Calculated properties

## reduced-density amorphous InGaZnO4 (ρ = 5.53 g cm⁻³), O atom (bonded to 1 In and 3 Zn at 1.92 to 2.15 Å), defect-free, melt-quenched sample 7
r2SCAN results
remark: such values missed their lab check; a learned potential made the glass
electric quadrupole coupling constant C_Q of the O-17 nucleus: -1.98 MHz
η_Q: 0.45